[BEEF-vdW] La₂YGaN (P4/mmm), V_La⁰ center, 30-atom cell: electronic density of states near the Fermi level (within about 0.4 eV) = 0.630 states/eV per atom
[r2SCAN] HfTi4C2N3 (C2/m): electronic density of states near the Fermi level (within about 0.4 eV) = 0.319 states/eV per atom
[HSE06] VW₂CN₂ (P6̄m2), Mo_W center, 1 in 8: electronic density of states near the Fermi level (within about 0.4 eV) = 0.281 states/eV per atom
[HSE12s] anti-CdI2-type Ti2O (P-3m1), Re substituting for Ti, 1 in 18: electronic density of states near the Fermi level (within about 0.4 eV) = 0.267 states/eV per atom
[r2SCAN] Cu₃Al (Immm): electronic density of states near the Fermi level (within about 0.4 eV) = 0.258 states/eV per atom
[WC] HfNb₇C₆Si₂ (P3m1), W_Nb center (site 5 of 7), 14.3% W: electronic density of states near the Fermi level (within about 0.4 eV) = 0.374 states/eV per atom
[LDA] Co2Al5 (P63/mmc), W substituting for Co (12-fold site), 1 in 8: electronic density of states near the Fermi level (within about 0.4 eV) = 0.389 states/eV per atom
[r2SCAN] TaCoSi (Pnma), Hf_Ta center, 1 in 8: electronic density of states near the Fermi level (within about 0.4 eV) = 0.432 states/eV per atom
[HSEsol] HfNb₂Mo₈ (C2/m): electronic density of states near the Fermi level (within about 0.4 eV) = 0.477 states/eV per atom
[SCAN+rVV10] CaScSe2 (P4/mmm), Hf substituting for Ca, 1 in 8: electronic density of states near the Fermi level (within about 0.4 eV) = 0.398 states/eV per atom
[r2SCAN-L] enargite-type Cu₃SbS₄, Pb_Sb center, 1 in 4: electronic density of states near the Fermi level (within about 0.4 eV) = 0.359 states/eV per atom
[HSE12] TaNb₃W₂C₃ (P3m1): electronic density of states near the Fermi level (within about 0.4 eV) = 0.281 states/eV per atom